Computed values

1. gaseous C2H5⁺, singlet, cation of: ethyl radical: ωB97X-D3(BJ) C–C interatomic distance 1.379 Å, r_min(C–H bond) 1.088 Å, longest C–H bond length 1.315 Å
2. Cu (Fm-3m), C-C pair (interstitial C), 108-site supercell: DFT (r2SCAN) C–C distance in the lowest-energy configuration found 3.79 Å
3. Rh (Fm-3m), C-C pair (interstitial C), 108-site supercell: DFT (r2SCAN) C–C distance in the lowest-energy configuration found 4.67 Å
4. gaseous C2F⁺, triplet, cation of: fluoroethynyl radical: ωB97X-D3(BJ) C–C interatomic distance 1.374 Å, bond distance d(C–F) 1.205 Å, C-C-F angle 166 degrees
5. gaseous CF2=CH⁻, singlet, anion of: 2,2-difluorovinyl radical: ωB97X-D3(BJ) C–C interatomic distance 1.304 Å, bond distance d(C–H) 1.099 Å, r_min(C–F bond) 1.378 Å, longest C–F bond length 1.407 Å
6. reactant complex of the gas-phase reaction Al(CH3CH(CH3)O)(CH3)2 + Si(OCH3)(OSiH3)3 → Al(OSi(OSiH3)3)(CH3CH(CH3)O)(CH3) + C2H6, singlet; second reactant: a molecular model of a methoxy group; surface modeled: silica: ωB97X-D3(BJ) C–C distance (bond formed in the reaction) 3.43 Å, C–C Mayer bond order (bond formed in the reaction) 0.00